Relaxed structures from a DFT study of an adlayer of CH3CH(CH2)CH3 on Al-terminated Ni2Al3(10-11)

They can include metastable forms and reference structures, such as a clean host or a free molecule. Learned potentials proposed many of the starting structures, and made any amorphous part.

A slab (Al60C16H36Ni30), relaxed in rev-vdW-DF2 with the first 50 atoms held:
142
Lattice="11.7163 0 0 -5.5533 10.3166 0 0 0 27.5" pbc="T T F"
Al 5.361 1.13 6
Al 1.908 3.193 6
Al -1.546 5.256 6
Al 6.716 7.32 6
Al 3.262 9.383 6
Al 2.685 0.572 6.108
Al 8.154 1.882 6.054
Al -0.769 2.635 6.108
Al 4.7 3.946 6.054
Al 7.493 4.698 6.108
Al 1.246 6.009 6.054
Al 4.039 6.762 6.108
Al -2.208 8.072 6.054
Al 0.585 8.825 6.108
Al 6.055 10.136 6.054
Ni 9.837 0.777 7.418
Ni 6.383 2.841 7.418
Ni 2.929 4.904 7.418
Ni -0.524 6.967 7.418
Ni -3.978 9.031 7.418
Ni 7.162 0.221 7.528
Ni 3.708 2.284 7.528
Ni 0.254 4.348 7.528
Ni -3.2 6.411 7.528
Ni 5.063 8.474 7.528
Al 2.598 0.427 8.839
Al -0.856 2.49 8.839
Al 7.407 4.553 8.839
Al 3.953 6.617 8.839
Al 0.499 8.68 8.839
Al 5.391 1.179 8.892
Al 8.184 1.932 8.946
Al 1.937 3.243 8.892
Al 4.73 3.995 8.946
Al -1.517 5.306 8.892
Al 1.276 6.059 8.946
Al 6.746 7.369 8.892
Al -2.178 8.122 8.946
Al 3.292 9.433 8.892
Al 6.085 10.185 8.946
Ni 7.074 0.074 10.257
Ni 3.62 2.138 10.257
Ni 0.166 4.201 10.257
Ni -3.287 6.264 10.257
Ni 4.975 8.328 10.257
Ni 0.945 1.582 10.366
Ni 9.207 3.645 10.366
Ni 5.753 5.708 10.366
Ni 2.299 7.771 10.366
Ni -1.155 9.835 10.366
Al 8.095 1.819 11.65
Al 4.65 3.886 11.626
Al 1.22 5.936 11.613
Al 2.622 0.441 11.711
Al 5.399 1.244 11.743
Al -0.859 2.503 11.685
Al -1.465 5.344 11.737
Al 6.815 7.433 11.701
Al -2.238 7.997 11.65
Al 3.316 9.524 11.694
Al 5.995 10.032 11.711
Al 1.958 3.276 11.759
Al 7.434 4.636 11.79
Al 4.007 6.704 11.817
Al 0.556 8.75 11.791
Ni 9.948 0.858 13.244
Ni 0.846 1.411 13.165
Ni 6.463 2.911 13.224
Ni 9.051 3.477 13.228
Ni 2.963 4.953 13.228
Ni -0.502 7.072 13.21
Ni 2.188 7.545 13.231
Ni 5.603 5.509 13.255
Ni -3.971 9.172 13.276
Ni -1.231 9.615 13.251
Al 0.999 5.667 14.322
Al 6.417 7.482 14.296
Al 3.512 9.212 14.29
Al 2.778 0.645 14.441
Al 5.46 1.054 14.405
Al 8.048 1.52 14.422
Al -0.732 2.775 14.386
Al 1.899 3.154 14.447
Al 4.526 3.58 14.358
Al -1.66 5.309 14.391
Al -2.48 7.793 14.415
Al 7.395 4.694 14.715
Al 0.625 8.719 14.716
Al 3.875 6.528 14.844
Al 6.03 10.148 14.822
H 8.44 2.571 16.513
C 7.272 4.406 16.71
C 0.604 8.359 16.697
C 11.529 0.297 16.785
H -0.282 1.404 16.819
H 0.882 7.289 16.76
H -1.572 8.398 16.829
H 6.213 4.139 16.876
H 1.561 4.955 16.852
C 3.958 6.421 16.865
H 3.988 4.247 17.004
H -1.7 4.478 17.049
H 7.16 8.101 17.037
H 4.823 0.436 17.141
H 5.008 6.688 17.082
H 1.931 0.103 17.172
H 7.429 5.364 17.241
H 1.436 8.903 17.184
H 5.024 10.229 17.204
C 8.173 3.319 17.314
H 3.357 7.248 17.289
C -0.69 8.591 17.492
C 3.621 5.113 17.606
C -4.58 10.191 17.694
C 9.493 3.894 17.826
C 2.12 4.923 17.806
H 6.532 2.083 18.04
C -4.615 8.687 17.971
C -0.785 10.035 17.978
H -1.538 3.103 18.171
H 1.895 3.953 18.278
H -0.801 6.575 18.327
C 7.47 2.519 18.413
H 1.715 5.72 18.451
H 6.159 8.414 18.475
H -1.723 10.226 18.521
H -3.781 8.371 18.615
H -2.417 4.575 18.672
C -0.802 7.62 18.672
H 0.054 10.255 18.659
H 1.051 1.742 18.824
H 8.107 1.7 18.787
H 5.413 5.151 18.865
C 0.972 0.66 19.01
C 4.323 5.046 18.969
H 7.222 3.175 19.264
H -1.721 7.786 19.256
H 0.057 7.752 19.351
H 4.117 4.092 19.482
H 0.03 0.481 19.557
H 3.965 5.864 19.616
H 1.804 0.364 19.669

A slab (Al60C16H36Ni30), relaxed in rev-vdW-DF2 with the first 50 atoms held:
142
Lattice="11.7163 0 0 -5.5533 10.3166 0 0 0 27.5" pbc="T T F"
Al 5.361 1.13 6
Al 1.908 3.193 6
Al -1.546 5.256 6
Al 6.716 7.32 6
Al 3.262 9.383 6
Al 2.685 0.572 6.108
Al 8.154 1.882 6.054
Al -0.769 2.635 6.108
Al 4.7 3.946 6.054
Al 7.493 4.698 6.108
Al 1.246 6.009 6.054
Al 4.039 6.762 6.108
Al -2.208 8.072 6.054
Al 0.585 8.825 6.108
Al 6.055 10.136 6.054
Ni 9.837 0.777 7.418
Ni 6.383 2.841 7.418
Ni 2.929 4.904 7.418
Ni -0.524 6.967 7.418
Ni -3.978 9.031 7.418
Ni 7.162 0.221 7.528
Ni 3.708 2.284 7.528
Ni 0.254 4.348 7.528
Ni -3.2 6.411 7.528
Ni 5.063 8.474 7.528
Al 2.598 0.427 8.839
Al -0.856 2.49 8.839
Al 7.407 4.553 8.839
Al 3.953 6.617 8.839
Al 0.499 8.68 8.839
Al 5.391 1.179 8.892
Al 8.184 1.932 8.946
Al 1.937 3.243 8.892
Al 4.73 3.995 8.946
Al -1.517 5.306 8.892
Al 1.276 6.059 8.946
Al 6.746 7.369 8.892
Al -2.178 8.122 8.946
Al 3.292 9.433 8.892
Al 6.085 10.185 8.946
Ni 7.074 0.074 10.257
Ni 3.62 2.138 10.257
Ni 0.166 4.201 10.257
Ni -3.287 6.264 10.257
Ni 4.975 8.328 10.257
Ni 0.945 1.582 10.366
Ni 9.207 3.645 10.366
Ni 5.753 5.708 10.366
Ni 2.299 7.771 10.366
Ni -1.155 9.835 10.366
Al 8.129 1.809 11.639
Al 1.189 5.949 11.646
Al -2.259 8.012 11.623
Al 6.029 10.063 11.617
Al 5.462 1.245 11.696
Al 1.962 3.335 11.697
Al 4.64 3.845 11.71
Al 7.429 4.57 11.708
Al -1.508 5.369 11.744
Al 3.951 6.633 11.695
Al 3.347 9.472 11.732
Al 2.65 0.515 11.818
Al -0.795 2.56 11.794
Al 6.765 7.403 11.758
Al 0.529 8.764 11.792
Ni 9.864 0.881 13.213
Ni 9.129 3.429 13.229
Ni 5.655 5.535 13.175
Ni -0.448 7.042 13.22
Ni 2.141 7.601 13.237
Ni -3.948 9.08 13.227
Ni -1.304 9.636 13.248
Ni 0.832 1.353 13.25
Ni 6.389 2.985 13.267
Ni 3.041 4.981 13.256
Al 5.058 1.294 14.287
Al 2.154 3.023 14.298
Al 5.812 9.798 14.335
Al 7.871 1.589 14.38
Al 7.592 4.766 14.442
Al -1.459 5.186 14.408
Al 1.127 5.644 14.403
Al 4.072 6.893 14.404
Al 6.704 7.283 14.446
Al -2.384 7.71 14.354
Al 3.153 9.431 14.383
Al -0.741 2.526 14.728
Al 0.486 8.822 14.72
Al 2.529 0.337 14.838
Al 4.682 3.95 14.831
C -1.113 2.444 16.712
H 9.496 2.351 16.746
C 0.325 8.635 16.724
C 4.768 4.368 16.806
H 6.224 9.446 16.803
C 2.619 0.225 16.855
H 6.942 4.304 16.896
H 4.55 5.454 16.888
H 1.686 6.941 16.867
H -0.672 8.169 16.863
H 3.075 9.071 16.895
H 6.083 1.94 17.004
H 1.41 3.54 16.978
H -3.187 8.383 17.014
H 3.694 0.361 17.076
H -0.728 1.492 17.125
H -0.891 4.563 17.099
H 0.249 9.64 17.181
H 2.125 1.122 17.269
H 3.926 3.863 17.317
C 1.371 7.812 17.493
C -0.681 3.602 17.623
C 6.07 4.058 17.558
C -3.447 9.296 17.6
C 2.623 8.634 17.804
C -4.964 9.32 17.768
C 6.169 2.571 17.905
C 0.819 3.554 17.912
H 6.372 8.389 18.219
H 3.4 8.026 18.295
H 7.125 2.326 18.395
H -5.266 10.161 18.414
H 1.07 2.641 18.477
H 1.151 4.42 18.503
H 2.368 9.477 18.47
H 5.351 2.285 18.587
H 6.22 5.994 18.552
H -0.093 6.623 18.599
H 9.163 3.72 18.735
C 6.22 4.924 18.813
C 0.794 7.244 18.795
C -1.476 3.621 18.933
H -1.694 9.098 18.89
C -2.787 9.15 18.978
H 1.536 6.632 19.334
H 7.152 4.706 19.358
H -1.32 2.683 19.492
H 5.375 4.746 19.498
H 0.487 8.066 19.464
H -3.135 8.242 19.498
H -1.17 4.458 19.583
H -3.035 10.02 19.609

A slab (Al60C20H45Ni30), relaxed in rev-vdW-DF2 with the first 50 atoms held:
155
Lattice="11.7163 0 0 -5.5533 10.3166 0 0 0 27.5" pbc="T T F"
Al 5.361 1.13 6
Al 1.908 3.193 6
Al -1.546 5.256 6
Al 6.716 7.32 6
Al 3.262 9.383 6
Al 2.685 0.572 6.108
Al 8.154 1.882 6.054
Al -0.769 2.635 6.108
Al 4.7 3.946 6.054
Al 7.493 4.698 6.108
Al 1.246 6.009 6.054
Al 4.039 6.762 6.108
Al -2.208 8.072 6.054
Al 0.585 8.825 6.108
Al 6.055 10.136 6.054
Ni 9.837 0.777 7.418
Ni 6.383 2.841 7.418
Ni 2.929 4.904 7.418
Ni -0.524 6.967 7.418
Ni -3.978 9.031 7.418
Ni 7.162 0.221 7.528
Ni 3.708 2.284 7.528
Ni 0.254 4.348 7.528
Ni -3.2 6.411 7.528
Ni 5.063 8.474 7.528
Al 2.598 0.427 8.839
Al -0.856 2.49 8.839
Al 7.407 4.553 8.839
Al 3.953 6.617 8.839
Al 0.499 8.68 8.839
Al 5.391 1.179 8.892
Al 8.184 1.932 8.946
Al 1.937 3.243 8.892
Al 4.73 3.995 8.946
Al -1.517 5.306 8.892
Al 1.276 6.059 8.946
Al 6.746 7.369 8.892
Al -2.178 8.122 8.946
Al 3.292 9.433 8.892
Al 6.085 10.185 8.946
Ni 7.074 0.074 10.257
Ni 3.62 2.138 10.257
Ni 0.166 4.201 10.257
Ni -3.287 6.264 10.257
Ni 4.975 8.328 10.257
Ni 0.945 1.582 10.366
Ni 9.207 3.645 10.366
Ni 5.753 5.708 10.366
Ni 2.299 7.771 10.366
Ni -1.155 9.835 10.366
Al 8.116 1.821 11.621
Al 4.663 3.884 11.621
Al 1.209 5.948 11.621
Al -2.245 8.011 11.621
Al 6.017 10.074 11.621
Al 5.431 1.245 11.708
Al 1.977 3.308 11.708
Al -1.477 5.372 11.708
Al 6.785 7.435 11.708
Al 3.331 9.498 11.708
Al 2.651 0.514 11.805
Al -0.803 2.578 11.805
Al 7.459 4.641 11.805
Al 4.005 6.704 11.805
Al 0.551 8.768 11.805
Ni 9.883 0.861 13.188
Ni 0.816 1.364 13.249
Ni 6.429 2.924 13.188
Ni 9.078 3.428 13.249
Ni 2.975 4.987 13.188
Ni 5.624 5.491 13.25
Ni -0.479 7.051 13.188
Ni 2.17 7.554 13.249
Ni -3.933 9.114 13.187
Ni -1.284 9.618 13.249
Al 5.333 1.094 14.352
Al 7.95 1.552 14.358
Al 1.879 3.157 14.352
Al 4.496 3.616 14.359
Al -1.575 5.22 14.352
Al 1.042 5.679 14.359
Al 6.688 7.284 14.351
Al -2.412 7.742 14.358
Al 3.234 9.347 14.351
Al 5.85 9.806 14.359
Al 2.619 0.457 14.756
Al -0.834 2.521 14.756
Al 7.428 4.584 14.756
Al 3.974 6.648 14.756
Al 0.52 8.711 14.756
C 2.345 0.176 16.737
C -1.109 2.242 16.738
C 7.154 4.305 16.738
C 3.7 6.369 16.738
C 0.247 8.433 16.738
H 9.626 1.72 16.774
H 6.175 3.781 16.774
H 2.719 5.847 16.774
H -0.733 7.91 16.775
H -4.188 9.968 16.773
H 7.56 0.283 17.01
H 4.103 2.344 17.014
H 0.653 4.407 17.012
H -2.803 6.472 17.011
H 5.461 8.534 17.011
H -0.39 1.488 17.107
H 7.875 3.552 17.107
H 4.418 5.615 17.107
H 0.967 7.68 17.107
H -2.487 9.74 17.106
H 5.028 0.041 17.244
H 1.571 2.1 17.243
H -1.879 4.168 17.244
H 6.381 6.229 17.243
H 2.929 8.294 17.243
C 2.261 1.37 17.705
C -1.19 3.437 17.705
C 7.071 5.5 17.704
C 3.618 7.564 17.705
C 0.165 9.628 17.705
C 7.032 0.059 17.952
C 3.573 2.119 17.955
C 0.124 4.183 17.953
C -3.332 6.248 17.953
C 4.932 8.311 17.953
H 6.834 1.019 18.458
H 3.374 3.079 18.461
H -0.073 5.143 18.459
H -3.531 7.208 18.459
H 4.734 9.271 18.459
H 4.255 1.543 18.598
H 0.806 3.606 18.596
H -2.65 5.672 18.596
H 5.614 7.735 18.596
H 2.161 9.8 18.594
H 0.663 0.484 18.917
H 8.928 2.553 18.919
H 5.474 4.614 18.918
H 2.021 6.68 18.919
H -1.431 8.743 18.92
C 1.66 0.933 19.048
C 9.926 3.001 19.049
C 6.471 5.064 19.049
C 3.018 7.128 19.049
C -0.434 9.193 19.05
H 2.308 0.177 19.521
H -1.143 2.244 19.522
H 7.119 4.308 19.522
H 3.665 6.372 19.523
H 0.214 8.437 19.523
H 1.565 1.778 19.751
H -1.883 3.846 19.751
H 6.377 5.909 19.75
H 2.925 7.974 19.751
H -0.527 10.038 19.751

A slab (Al60C20H45Ni30), relaxed in rev-vdW-DF2 with the first 50 atoms held:
155
Lattice="11.7163 0 0 -5.5533 10.3166 0 0 0 27.5" pbc="T T F"
Al 5.361 1.13 6
Al 1.908 3.193 6
Al -1.546 5.256 6
Al 6.716 7.32 6
Al 3.262 9.383 6
Al 2.685 0.572 6.108
Al 8.154 1.882 6.054
Al -0.769 2.635 6.108
Al 4.7 3.946 6.054
Al 7.493 4.698 6.108
Al 1.246 6.009 6.054
Al 4.039 6.762 6.108
Al -2.208 8.072 6.054
Al 0.585 8.825 6.108
Al 6.055 10.136 6.054
Ni 9.837 0.777 7.418
Ni 6.383 2.841 7.418
Ni 2.929 4.904 7.418
Ni -0.524 6.967 7.418
Ni -3.978 9.031 7.418
Ni 7.162 0.221 7.528
Ni 3.708 2.284 7.528
Ni 0.254 4.348 7.528
Ni -3.2 6.411 7.528
Ni 5.063 8.474 7.528
Al 2.598 0.427 8.839
Al -0.856 2.49 8.839
Al 7.407 4.553 8.839
Al 3.953 6.617 8.839
Al 0.499 8.68 8.839
Al 5.391 1.179 8.892
Al 8.184 1.932 8.946
Al 1.937 3.243 8.892
Al 4.73 3.995 8.946
Al -1.517 5.306 8.892
Al 1.276 6.059 8.946
Al 6.746 7.369 8.892
Al -2.178 8.122 8.946
Al 3.292 9.433 8.892
Al 6.085 10.185 8.946
Ni 7.074 0.074 10.257
Ni 3.62 2.138 10.257
Ni 0.166 4.201 10.257
Ni -3.287 6.264 10.257
Ni 4.975 8.328 10.257
Ni 0.945 1.582 10.366
Ni 9.207 3.645 10.366
Ni 5.753 5.708 10.366
Ni 2.299 7.771 10.366
Ni -1.155 9.835 10.366
Al 8.118 1.821 11.626
Al 4.664 3.885 11.626
Al 1.21 5.948 11.626
Al -2.244 8.011 11.626
Al 6.019 10.075 11.626
Al 5.434 1.253 11.691
Al 1.98 3.317 11.691
Al -1.474 5.38 11.691
Al 6.789 7.443 11.691
Al 3.335 9.507 11.691
Al 2.654 0.52 11.809
Al -0.8 2.583 11.809
Al 7.462 4.646 11.809
Al 4.008 6.71 11.809
Al 0.554 8.773 11.809
Ni 9.889 0.859 13.191
Ni 6.435 2.922 13.191
Ni 2.981 4.986 13.191
Ni -0.473 7.049 13.191
Ni -3.927 9.112 13.191
Ni 0.813 1.361 13.257
Ni 9.075 3.425 13.257
Ni 5.622 5.488 13.257
Ni 2.168 7.551 13.257
Ni -1.286 9.614 13.257
Al 5.349 1.084 14.321
Al 1.895 3.148 14.321
Al -1.558 5.211 14.322
Al 6.704 7.274 14.321
Al 3.25 9.337 14.321
Al 7.96 1.551 14.376
Al 4.506 3.614 14.376
Al 1.053 5.677 14.376
Al -2.401 7.741 14.376
Al 5.861 9.804 14.376
Al 2.598 0.432 14.762
Al -0.856 2.495 14.762
Al 7.406 4.559 14.762
Al 3.952 6.622 14.762
Al 0.498 8.686 14.762
H 9.191 0.412 16.793
C 2.729 0.511 16.78
H 5.74 2.474 16.793
C -0.724 2.574 16.78
H 2.282 4.537 16.792
C 7.537 4.639 16.78
H -1.169 6.602 16.793
C 4.084 6.699 16.78
H -4.623 8.664 16.793
C 0.631 8.765 16.78
H 3.684 1.047 16.947
H 0.232 3.108 16.947
H 8.492 5.175 16.946
H 5.04 7.233 16.947
H 1.586 9.3 16.946
H 0.013 0.589 17.119
H 8.279 2.656 17.119
H 4.821 4.715 17.119
H 1.37 6.781 17.119
H -2.085 8.844 17.119
H 1.962 1.204 17.166
H -1.49 3.268 17.167
H 6.77 5.331 17.166
H 3.318 7.394 17.167
H -0.136 9.459 17.166
C -0.686 1.284 17.623
C 7.579 3.35 17.623
C 4.122 5.41 17.623
C 0.67 7.476 17.623
C -2.784 9.539 17.623
C 9.702 0.536 17.763
C 6.251 2.599 17.764
C 2.793 4.662 17.762
C -0.658 6.727 17.764
C -4.112 8.789 17.763
H 6.422 1.591 18.177
H 2.962 3.653 18.175
H -0.488 5.718 18.177
H -3.942 7.78 18.177
H 4.317 9.844 18.176
H 9.011 1.059 18.44
H 5.56 3.121 18.441
H 2.102 5.184 18.44
H -1.349 7.249 18.441
H -4.803 9.311 18.441
C -0.13 1.582 19.024
H 0.879 2.019 18.974
C 8.135 3.649 19.024
H 9.143 4.087 18.973
C 4.678 5.707 19.024
H 5.687 6.144 18.974
C 1.227 7.774 19.024
H 2.236 8.212 18.973
C -2.228 9.837 19.024
H -1.219 10.275 18.973
H 2.672 0.244 19.536
H -0.783 2.306 19.537
H 7.481 4.372 19.536
H 4.024 6.431 19.537
H 0.573 8.499 19.536
H 4.726 4.801 19.65
H -0.081 0.676 19.651
H 8.185 2.743 19.65
H 1.276 6.869 19.65
H -2.178 8.931 19.65

A slab (Al60C20H45Ni30), relaxed in rev-vdW-DF2 with the first 50 atoms held:
155
Lattice="11.7163 0 0 -5.5533 10.3166 0 0 0 27.5" pbc="T T F"
Al 5.361 1.13 6
Al 1.908 3.193 6
Al -1.546 5.256 6
Al 6.716 7.32 6
Al 3.262 9.383 6
Al 2.685 0.572 6.107
Al 8.154 1.882 6.054
Al -0.769 2.635 6.107
Al 4.7 3.946 6.054
Al 7.493 4.698 6.107
Al 1.246 6.009 6.054
Al 4.039 6.762 6.107
Al -2.208 8.072 6.054
Al 0.585 8.825 6.107
Al 6.055 10.136 6.054
Ni 9.837 0.777 7.418
Ni 6.383 2.841 7.418
Ni 2.929 4.904 7.418
Ni -0.524 6.967 7.418
Ni -3.978 9.031 7.418
Ni 7.162 0.221 7.528
Ni 3.708 2.284 7.528
Ni 0.254 4.348 7.528
Ni -3.2 6.411 7.528
Ni 5.063 8.474 7.528
Al 2.598 0.427 8.839
Al -0.856 2.49 8.839
Al 7.407 4.553 8.839
Al 3.953 6.617 8.839
Al 0.499 8.68 8.839
Al 5.391 1.179 8.892
Al 8.184 1.932 8.946
Al 1.937 3.243 8.892
Al 4.73 3.995 8.946
Al -1.517 5.306 8.892
Al 1.276 6.059 8.946
Al 6.746 7.369 8.892
Al -2.178 8.122 8.946
Al 3.292 9.433 8.892
Al 6.085 10.185 8.946
Ni 7.074 0.074 10.257
Ni 3.62 2.138 10.257
Ni 0.166 4.201 10.257
Ni -3.287 6.264 10.257
Ni 4.975 8.328 10.257
Ni 0.945 1.582 10.366
Ni 9.207 3.645 10.366
Ni 5.753 5.708 10.366
Ni 2.299 7.771 10.366
Ni -1.155 9.835 10.366
Al 8.118 1.825 11.624
Al 4.662 3.881 11.63
Al 1.209 5.949 11.624
Al -2.242 8.012 11.617
Al 6.017 10.074 11.619
Al 5.434 1.247 11.706
Al 1.979 3.314 11.694
Al -1.477 5.373 11.712
Al 6.788 7.439 11.693
Al 3.334 9.504 11.697
Al 2.653 0.519 11.803
Al -0.803 2.585 11.813
Al 7.46 4.638 11.805
Al 4.004 6.708 11.811
Al 0.555 8.771 11.807
Ni 9.884 0.856 13.194
Ni 0.812 1.357 13.239
Ni 6.43 2.928 13.196
Ni 2.978 4.98 13.201
Ni 5.627 5.497 13.241
Ni -0.47 7.056 13.194
Ni -3.927 9.114 13.175
Ni -1.284 9.623 13.24
Ni 9.075 3.425 13.275
Ni 2.163 7.543 13.266
Al 5.307 1.113 14.346
Al 1.893 3.135 14.325
Al 6.687 7.293 14.326
Al -2.408 7.732 14.344
Al 3.241 9.334 14.331
Al 7.941 1.536 14.357
Al 4.515 3.638 14.386
Al -1.557 5.213 14.357
Al 1.045 5.667 14.369
Al 5.859 9.799 14.361
Al 2.614 0.445 14.769
Al -0.858 2.475 14.771
Al 7.437 4.608 14.759
Al 3.957 6.616 14.761
Al 0.528 8.741 14.761
C 2.204 0.039 16.713
C 7.121 4.356 16.739
H 1.804 5.054 16.71
C 0.134 8.541 16.737
H 1.14 0.334 16.811
C -0.664 2.588 16.784
C 4.086 6.791 16.775
H -0.894 8.94 16.842
H -3.373 9.248 16.756
H 4.391 10.278 16.793
H 7.035 3.256 16.852
H 6.097 4.737 16.925
H 0.016 7.448 16.875
H 7.3 0.604 16.959
H 0.381 2.295 16.996
H -0.683 3.678 16.982
H -3.279 6.847 16.966
H 5.159 6.988 16.964
H 3.59 7.751 17.02
H 3.478 2.504 17.113
H 9.085 2.186 17.583
H 9.073 4.532 17.639
H 4.115 4.769 17.552
C 2.097 5.478 17.69
H 4.008 0.165 17.846
C 10.211 0.373 17.782
C 10.131 1.9 17.809
C 8.045 4.885 17.849
C 3.601 5.725 17.773
H 1.543 6.414 17.836
H 2.01 8.64 17.792
C 6.746 0.29 17.858
C 2.979 0.543 17.939
H 5.786 0.829 17.858
C 8.094 6.412 17.919
C 1.003 9.087 17.887
H 11.227 0.023 18.024
C 3.065 2.064 18.036
H 7.098 6.834 18.138
H 2.071 2.507 18.203
H 1.757 4.762 18.454
H 3.974 10.24 18.519
H 7.314 0.631 18.738
H -2.933 6.75 18.709
H 3.71 2.373 18.875
C -1.252 2.393 19.225
H 7.617 3.219 19.206
C 7.613 4.32 19.209
C 3.964 6.132 19.208
H -3.18 9.18 19.206
C -3.149 10.279 19.238
H -1.314 3.489 19.296
H 5.041 6.335 19.309
H 0.311 7.566 19.31
C 0.44 8.658 19.251
H 1.375 0.321 19.403
H 6.589 4.647 19.446
H -0.545 9.117 19.427
H -0.224 2.098 19.493
H 3.425 7.052 19.489
H 3.692 5.346 19.932
H 9.784 1.961 19.978
H 8.274 4.662 20.022
H 3.005 0.264 20.112
H 1.107 8.966 20.074

A slab (Al60C20H45Ni30), relaxed in rev-vdW-DF2 with the first 50 atoms held:
155
Lattice="11.7163 0 0 -5.5533 10.3166 0 0 0 27.5" pbc="T T F"
Al 5.361 1.13 6
Al 1.908 3.193 6
Al -1.546 5.256 6
Al 6.716 7.32 6
Al 3.262 9.383 6
Al 2.685 0.572 6.107
Al 8.154 1.882 6.054
Al -0.769 2.635 6.107
Al 4.7 3.946 6.054
Al 7.493 4.698 6.107
Al 1.246 6.009 6.054
Al 4.039 6.762 6.107
Al -2.208 8.072 6.054
Al 0.585 8.825 6.107
Al 6.055 10.136 6.054
Ni 9.837 0.777 7.418
Ni 6.383 2.841 7.418
Ni 2.929 4.904 7.418
Ni -0.524 6.967 7.418
Ni -3.978 9.031 7.418
Ni 7.162 0.221 7.528
Ni 3.708 2.284 7.528
Ni 0.254 4.348 7.528
Ni -3.2 6.411 7.528
Ni 5.063 8.474 7.528
Al 2.598 0.427 8.839
Al -0.856 2.49 8.839
Al 7.407 4.553 8.839
Al 3.953 6.617 8.839
Al 0.499 8.68 8.839
Al 5.391 1.179 8.892
Al 8.184 1.932 8.946
Al 1.937 3.243 8.892
Al 4.73 3.995 8.946
Al -1.517 5.306 8.892
Al 1.276 6.059 8.946
Al 6.746 7.369 8.892
Al -2.178 8.122 8.946
Al 3.292 9.433 8.892
Al 6.085 10.185 8.946
Ni 7.074 0.074 10.257
Ni 3.62 2.138 10.257
Ni 0.166 4.201 10.257
Ni -3.287 6.264 10.257
Ni 4.975 8.328 10.257
Ni 0.945 1.582 10.366
Ni 9.207 3.645 10.366
Ni 5.753 5.708 10.366
Ni 2.299 7.771 10.366
Ni -1.155 9.835 10.366
Al 8.118 1.825 11.624
Al 4.662 3.881 11.63
Al 1.209 5.949 11.623
Al -2.242 8.011 11.617
Al 6.018 10.073 11.618
Al 5.434 1.246 11.706
Al 1.979 3.314 11.695
Al -1.477 5.373 11.712
Al 6.787 7.438 11.693
Al 3.333 9.504 11.696
Al 2.653 0.519 11.803
Al -0.803 2.584 11.814
Al 7.46 4.638 11.805
Al 4.004 6.708 11.811
Al 0.555 8.77 11.807
Ni 9.883 0.855 13.194
Ni 0.812 1.356 13.239
Ni 6.43 2.927 13.196
Ni 2.978 4.979 13.201
Ni 5.627 5.496 13.242
Ni -0.47 7.055 13.194
Ni -3.926 9.113 13.174
Ni -1.284 9.623 13.241
Ni 9.075 3.424 13.275
Ni 2.163 7.542 13.265
Al 5.307 1.111 14.347
Al 1.893 3.133 14.325
Al 6.688 7.291 14.326
Al -2.408 7.731 14.344
Al 3.24 9.333 14.331
Al 7.941 1.535 14.357
Al 4.514 3.636 14.386
Al -1.557 5.212 14.358
Al 1.044 5.665 14.368
Al 5.859 9.797 14.36
Al 2.614 0.443 14.77
Al -0.858 2.473 14.771
Al 7.436 4.606 14.76
Al 3.956 6.616 14.761
Al 0.528 8.739 14.762
C 2.203 0.027 16.711
C 7.122 4.347 16.739
H 1.792 5.064 16.706
C 0.137 8.532 16.737
H -3.371 9.236 16.748
H 1.138 0.318 16.81
C -0.66 2.58 16.784
H 7.037 3.245 16.849
C 4.086 6.782 16.776
H -0.893 8.926 16.844
H 4.388 10.272 16.789
H 6.097 4.725 16.929
H 0.025 7.438 16.872
H 7.297 0.598 16.961
H 0.384 2.283 16.992
H -0.676 3.669 16.986
H -3.286 6.839 16.973
H 5.16 6.975 16.964
H 3.592 7.741 17.028
H 3.47 2.493 17.123
H 4.107 4.752 17.533
H 9.089 2.181 17.586
H 9.075 4.524 17.636
C 2.094 5.471 17.69
H 4.005 0.15 17.847
C 10.21 0.364 17.779
C 10.135 1.891 17.809
C 8.047 4.873 17.85
C 3.6 5.709 17.766
H 2.011 8.633 17.794
C 6.745 0.282 17.86
C 2.975 0.527 17.941
H 5.783 0.82 17.86
H 1.546 6.408 17.854
C 8.091 6.399 17.925
C 1.003 9.079 17.889
H 11.225 0.009 18.019
C 3.059 2.048 18.045
H 7.095 6.817 18.15
H 2.064 2.489 18.215
H 1.756 4.745 18.445
H 3.972 10.232 18.515
H 7.311 0.624 18.741
H -2.934 6.736 18.715
H 3.705 2.354 18.884
C -1.244 2.379 19.226
H 7.627 3.2 19.2
C 7.62 4.3 19.209
C 3.973 6.099 19.204
H -3.181 9.157 19.2
C -3.154 10.256 19.236
H -1.303 3.475 19.3
H 5.051 6.296 19.301
H 0.309 7.557 19.309
C 0.439 8.649 19.252
H 1.369 0.294 19.4
H 6.595 4.624 19.45
H -0.546 9.108 19.428
H -0.216 2.082 19.491
H 3.439 7.019 19.496
H 3.701 5.307 19.921
H 9.793 1.948 19.979
H 8.281 4.641 20.022
H 2.997 0.239 20.112
H 1.106 8.955 20.075
